Simulation summary

[r2SCAN with HSE06's shift] amorphous In₀.₁₇Sn₀.₀₉As₀.₁₄Se₀.₆ (remark: a learned potential made the glass; this method failed a lab check: Tauc gap, between like materials): calculated optical gap E_opt from Tauc extrapolation = 1.44 eV
[r2SCAN+D3] amorphous Ge₀.₁As₀.₂₆Sb₀.₂₃Te₀.₂₁₃Se₀.₁₉₇ (remark: a learned potential made the glass): calculated Eg (without band tails) = 1.17 eV
[r2SCAN+rVV10] amorphous La₀.₆₆Si₀.₁₉Zr₀.₁₅O₁.₆₇ (remark: a learned potential made the glass): density ρ = 5.554 g/cm3, Young's modulus = 83.6 GPa, mean cation coordination number = 6.34, average bond length = 2.340 Å, formation energy per atom = -3.62 eV/atom
[r2SCAN with HSE06's shift] amorphous AlSiOxNy (Al:Si = 63:37, O:N = 53:47) (remark: a learned potential made the glass): calculated optical gap E_opt from Tauc extrapolation = 4.82 eV, index of refraction (n) for 633 nm light = 1.844
[r2SCAN+rVV10] amorphous SiYMgAlOxNy (Si:Y:Mg:Al = 52:21:17:10, O:N = 80:20) (remark: a learned potential made the glass): density ρ = 3.439 g/cm3, Young's modulus = 120 GPa, mean cation coordination number = 4.76, average bond length = 1.951 Å, formation energy per atom = -2.80 eV/atom
[r2SCAN with HSE06's shift] amorphous N₀.₃₉B₀.₃₈Si₀.₂₃ (2.682 g/cc) (remark: a learned potential made the glass; this method failed a lab check: refractive index): index of refraction (n) for 633 nm light = 3.165
[r2SCAN] amorphous Ge₀.₂₄As₀.₄₁Te₀.₂₇Se₀.₀₈ (remark: a learned potential made the glass): εs = 19.5
[r2SCAN+rVV10] amorphous Si90Ba10 oxynitride with 55% N (remark: a learned potential made the glass): density ρ = 3.146 g/cm3, Young's modulus = 142 GPa, mean cation coordination number = 4.34, average bond length = 1.912 Å, formation energy per atom = -1.90 eV/atom